C15 LaPt2 (Fd-3m): calculated and measured properties

Superconducting temperature. Calculations give 0 K with isotropic Eliashberg theory in r2SCAN, 0 K with PBEsol+SOC, 0 K with anisotropic Eliashberg theory in r2SCAN and 0 K with r2SCAN. Experiment gives 0.46 K.

Debye temperature. Calculations give 271.4 K with PBEsol, 256 K with r2SCAN, 202.3 K with PET-MAD-S 1.6 (machine-learned potential), 239.8 K with PET-OMAD-S (machine-learned potential) and 263.1 K with PBE. In the lab it is 236 K.